Simulation summary

Within rev-vdW-DF2//r2SCAN+rVV10, the etch step (*Si)GeCl3 → *SiCl + GeCl2(g) (GeCl2 leaving) on Si(111), with one H on each top Si atom (1.15 nm² cell) (remark: r2SCAN+rVV10 missed its lab check on desorption) is found to have a rxn energy (to sep. products) of 0.55 eV and a desorption energy of the gas-phase product of 0.34 eV.
The reaction CHO2* → H* + CO2 at a full inhibitor layer of HCOOH (bound by HCOOH → CHO2* + ½ H2; 7.2 per nm²) on clean (110) facet of Mo (1.54 nm² surface unit cell) was studied in r2SCAN+rVV10 (remark: this method missed its lab check on layers' densities and losses), where its ΔE$_{rxn}$ (adsorbed products) equals 0.63 eV, its ΔE$_r$ (gaseous product desorbed) equals 2.00 eV and its desorption energy of the gaseous by-product equals 1.36 eV.
Within r2SCAN+rVV10//rev-vdW-DF2, the reaction Al(C2H5)* + H* → Al* + C2H6* on Al/Sc-terminated Al3Sc(111) (remark: this method puts whole depositions too far uphill) is found to have a ΔE$_r$ (each adsorbed species calculated separately) of 0.18 eV.
the reaction Al(acac)Cl* → Al(acac)* + Cl* on Al-terminated RuAl(100) (acac: acetylacetonate) was studied in r2SCAN+rVV10//rev-vdW-DF2 (remark: this method puts whole depositions too far uphill), where its ΔE$_r$ (each adsorbed species calculated separately) equals 1.01 eV.
Within rev-vdW-DF2, loss of one F atom from adsorbed AlCl3F to the surface, forming AlCl3* and F*, on Al-terminated Al3Ta(110) (remark: this method puts whole depositions too far uphill) is found to have a ΔE$_r$ (each adsorbed species calculated separately) of 0.15 eV.
Within optB88-vdW//rev-vdW-DF2, SiH$_2$(CH$_3$)$_2$* → SiH$_2$CH$_3$* + CH$_3$* on Cu(111) (remark: not checked against measurements) is found to have a ΔE$_r$ (each adsorbed species calculated separately) of 0.57 eV.
Within r2SCAN on r2SCAN+rVV10 geometries, the reaction Al-O + H2O → Al-OH + H-O of one molecule with one Al-O bond in amorphous MgAl$_2$O$_4$ network (lowest identified by screening such bonds) (remark: the same calculation in r2SCAN+rVV10 missed its lab check on reaction energies; a learned potential made the glass; the search is unsure in glasses with a metal; the attacked bond doesn't fully break; includes a lasting rearrangement of the glass) is found to have a reaction energy ΔE referenced to the isolated molecule and the bare glass, negative if favorable of -1.02 eV.
the surface reaction CH$_2$CHCCHCHCHC(ads) + O(ads) → CHCHCCHCHCHC(ads) + OH(ads) on Rh(111) was studied in RPBE//rev-vdW-DF2 (remark: not checked against measurements), where its ΔE$_r$ (each adsorbed species calculated separately) equals 0.28 eV.
The reaction Ru(tmm)(CO)3 → Ru(tmm)(CO)2* + CO* (Ru(tmm)(CO)3 = tricarbonyl(trimethylenemethane)ruthenium) at a full inhibitor layer of aniline (bound by aniline → C6H6N* + ½ H2; 2.0 per nm²), less one molecule per cell, on clean (0001) facet of Co (1.47 nm² surface unit cell) was studied in rev-vdW-DF2//r2SCAN+rVV10 (remark: not checked against measurements), where its reaction energy before product desorption, relative to the separated reactants equals -3.43 eV.
The reaction Si-Si + HF → Si-F + H-Si of one molecule with one Si-Si bond in Si$_{52}$N$_{56}$H$_{16}$ supercell representing Si-rich amorphous SiN:H with 13 at% H (single reaction site chosen for low E$_{TS}$, 2.6 Å bond, first shell of attacked Si: 2 N and 2 Si, of leaving Si: 1 N and 3 Si, θ at the leaving atom = 109°, 112° and 126° relative to the bond) was studied in r2SCAN+rVV10 (remark: this method missed its lab check on reaction energies; the glass is a bond-switching model), where its reaction energy ΔE referenced to the isolated molecule and the bare glass, negative if favorable equals -1.62 eV.
the surface reaction CCHCH$_2$CO(ads) + O(ads) → CCHCHCO(ads) + OH(ads) on Ru(0001) was studied in RPBE//rev-vdW-DF2 (remark: not checked against measurements), where its ΔE$_r$ (each adsorbed species calculated separately) equals 0.34 eV.
The reaction O-H* + MoO2Cl2 → O-MoO2Cl* + HCl at a full inhibitor layer of butylamine (bound by BuNH2 + OH* → C4H10N* + H2O; 3.6 per nm²) on a-Al$_2$O$_3$ with an OH site density of 7.2 sites/nm² (1.11 nm² surface unit cell) was studied in HSE06-D3(BJ)//r2SCAN+rVV10 (remark: not checked against measurements; one patch of a glass that a learned potential made; the slab has a lower form), where its reaction energy before product desorption, relative to the separated reactants equals -0.64 eV.
Within HSE06-D3(BJ)//r2SCAN+rVV10, the reaction Cl* + H* → HCl(g) (recombinative desorption) at the two atoms of one dimer (Si-Cl and Si-H) on otherwise H-covered Si0.5Ge0.5(001)-2×1, strained to the lattice of Si (−2.0%) (2.36 nm² cell) (remark: not checked against measurements; one random arrangement of the alloy) is found to have a net reaction energy to the desorbed, separated products of 2.97 eV, a reaction energy to the adsorbed products, before desorption of 2.69 eV and a desorption energy of the gaseous product of 0.28 eV.
the reaction 2 NH2* → NH3* + NH* on Mo/N-terminated β-Mo2N(001) was studied in rev-vdW-DF2 (remark: not checked against measurements; the program warned about an electronic state), where its ΔE$_r$ (each adsorbed species calculated separately) equals -0.03 eV.
Within r2SCAN+rVV10, the reaction Zr(NMe2)4 → Zr(NMe2)3* + NMe2* (Zr(NMe2)4 = tetrakis(dimethylamido)zirconium) at a full inhibitor layer of acetic acid (bound by AcOH + OH* → C2H3O2* + H2O; 4.5 per nm²), less one molecule per cell, on hydroxylated ($\bar{1}$11) surface of monoclinic ZrO$_2$, with 4.5 bridging OH groups per nm² (1.33 nm² surface unit cell) (remark: not checked against measurements; in the adsorbed product the ligand only bridges to the surface) is found to have a reaction energy before product desorption, relative to the separated reactants of -0.31 eV.
Within rev-vdW-DF2, CH$_3$CH(CH$_3$)NC(CH$_3$)NC(CH$_2$)CH$_3$* dissociation to CH$_3$C(CH$_2$)NC(CH$_3$)NC(CH$_3$)CH$_3$* + H* on Ni-terminated δ-Ni$_2$Si(100) (cell axes ordered b < a < c) (remark: not checked against measurements) is found to have a ΔE$_r$ (each adsorbed species calculated separately) of 0.36 eV.
The reaction Hf(NEtMe)4 → HfC12H32N4(H)* (in which the surface's O-H bond parts, with what it took from the surface in brackets; Hf(NEtMe)4 = tetrakis(ethylmethylamido)hafnium) at a full inhibitor layer of bis(dimethylamino)dimethylsilane (bound by SiMe2(NMe2)2 + H* → SiC4H12N* + C2H7N; 1.7 per nm²), less one molecule per cell, on a-HfO$_2$ with an OH site density of 6.7 sites/nm² (1.19 nm² surface unit cell) was studied in HSE06-D3(BJ)//r2SCAN+rVV10 (remark: not checked against measurements; a product has no bond to the surface, and might desorb; one patch of a glass that a learned potential made), where its reaction energy before product desorption, relative to the separated reactants equals -1.72 eV.
Within HSE06-D3(BJ)//r2SCAN+rVV10, the etch step F2(g) → 2 F (near the surface, with no covalent bond to it), with none of the surface's bonds parted (the first reaction of F2 near the Si-N back bond of (*N)2SiF2; once the site has reacted with 1 HF; the site also has a dative bond to *NH2) on Si$_3$N$_4$(0001) (β phase) covered by NH$_2$ at 6.0 per nm² and NH at 6.0 per nm² (surface unit cell of 1.50 nm²) (remark: not checked against measurements; its electronic state is in doubt) is found to have a ΔE from the separated reactants to the product of -0.62 eV.
The reaction Mo(MeCp)(CO)2(NO) → Mo(MeCp)(CO)(NO)* + CO* (Mo(MeCp)(CO)2(NO) = dicarbonyl(methylcyclopentadienyl)(nitrosyl)molybdenum) at a full inhibitor layer of acetic acid (bound by AcOH → C2H3O2* + ½ H2; 7.4 per nm²) on clean (110) facet of W (1.48 nm² surface unit cell) was studied in optB88-vdW//r2SCAN+rVV10 (remark: not checked against measurements; a product has no bond to the surface, and might desorb; the inhibitors move aside, over an unknown barrier), where its reaction energy before product desorption, relative to the separated reactants equals 1.21 eV.
Within rev-vdW-DF2//r2SCAN+rVV10, the reaction [C4H9S]* + MoCl5 → Cl* + [C4H9S]MoCl4 at a full inhibitor layer of butanethiol (bound by BuSH → C4H9S* + H*; 5.1 per nm²) on clean C54-TiSi$_2$(001) (1.57 nm² surface unit cell) (remark: not checked against measurements; other bonds change too; the slab has a lower form) is found to have a reaction energy before product desorption, relative to the separated reactants of -1.47 eV and an overall reaction energy, separated reactants to separated products of -0.05 eV.
Within RPBE//rev-vdW-DF2, the surface reaction SiI* + H* → HI* + Si* on the Si-terminated TaSi$_2$(10$\bar{1}$2) surface (remark: not checked against measurements) is found to have a ΔE$_r$ (each adsorbed species calculated separately) of 1.22 eV.
CNH* dissociation to CN* + H* on the IrAl(110) surface exposing both Al and Ir was studied in r2SCAN+rVV10//rev-vdW-DF2 (remark: not checked against measurements), where its ΔE$_r$ (each adsorbed species calculated separately) equals 0.00 eV.
the reaction Al(CH3CH(CH2)CH3)2* + TiCpCl3* → Al(CH3CH(CH2)CH3)2Cl* + TiCpCl2* on Al-terminated Al3Ti(110) was studied in RPBE//rev-vdW-DF2 (remark: this method puts whole depositions too far uphill), where its ΔE$_r$ (each adsorbed species calculated separately) equals -0.25 eV.
the dissociation of adsorbed CH$_2$OH into adsorbed CHOH and H on Ir(111) was studied in RPBE//rev-vdW-DF2 (remark: not checked against measurements), where its ΔE$_r$ (each adsorbed species calculated separately) equals -0.43 eV.
the dissociation of adsorbed Ta(CH$_3$O)$_2$ to adsorbed Ta(CH$_3$O) and CH$_3$O on N-terminated ε-TaN(10$\bar{1}$1) was studied in r2SCAN+rVV10//rev-vdW-DF2 (remark: this method puts whole depositions too far uphill), where its ΔE$_r$ (each adsorbed species calculated separately) equals -0.01 eV.
the reaction Rh(CH2CHCH2)(CO)2* → Rh(CH2CCH2)(CO)2* + H* on Si-terminated MnP-type RhSi(011) (axes b < a < c) was studied in rev-vdW-DF2 (remark: this method puts whole depositions too far uphill), where its ΔE$_r$ (each adsorbed species calculated separately) equals -0.11 eV.
CoH(PF$_3$)* dissociation to Co(PF$_3$)* + H* on the CoAl(110) surface exposing both Al and Co was studied in RPBE//rev-vdW-DF2 (remark: this method puts whole depositions too far uphill; a ligand is bound by another atom than usual; the program warned about an electronic state), where its ΔE$_r$ (each adsorbed species calculated separately) equals -0.06 eV.
the surface reaction SiF* + H* → HF* + Si* on the Si-terminated CoSi$_2$(111) surface was studied in rev-vdW-DF2 (remark: not checked against measurements), where its ΔE$_r$ (each adsorbed species calculated separately) equals 1.58 eV.
Within r2SCAN+rVV10//rev-vdW-DF2, the surface reaction CH$_3$N(CH)CH_ads → CH$_3$NCH_ads + CH_ads at the Al/Rh-terminated (110) surface of RhAl (remark: not checked against measurements) is found to have a ΔE$_r$ (each adsorbed species calculated separately) of -0.33 eV.
Within r2SCAN+rVV10//rev-vdW-DF2, the reaction CCHCHCHC* → CHCHCHC* + C* on Ni/Si-terminated NiSi(010) (axes b < a < c) (remark: not checked against measurements; the surface itself rearranges) is found to have a ΔE$_r$ (each adsorbed species calculated separately) of -0.48 eV.
The reaction CH3* + H* → CH2* + H2(g) (elimination from an adsorbed fragment; the group's H leaves with the other site's H) at an atom of a step's edge and the lower terrace's nearest (C-CH3 and Si-H) on stepped (0001) surface of 4H-SiC (bilayer step height), all other surface sites capped by H (surface cell area 2.62 nm²) was studied in HSE06-D3(BJ)//r2SCAN+rVV10 (remark: not checked against measurements), where its net reaction energy to the desorbed, separated products equals 2.15 eV, its reaction energy to the adsorbed products, before desorption equals 2.08 eV and its desorption energy of the gaseous product equals 0.07 eV.
Within rev-vdW-DF2 on r2SCAN+rVV10 geometries, the reaction Si-N + HCl → Si-Cl + H-N of one molecule with one Si-N bond in amorphous SiOCN containing 11 atomic percent hydrogen (modeled as Si$_{40}$O$_{40}$N$_{18}$C$_{10}$H$_{14}$) (one 1.72 Å Si-N bond singled out for a low TS, attacked Si center bearing 1 O and 3 N, outgoing N attached to 1 H and 2 Si with its other bonds 116° and 116° from the one that breaks) (remark: the same calculation in r2SCAN+rVV10 missed its lab check on reaction energies; the glass is a bond-switching model; the attacked bond doesn't fully break) is found to have a reaction energy ΔE referenced to the isolated molecule and the bare glass, negative if favorable of -0.52 eV.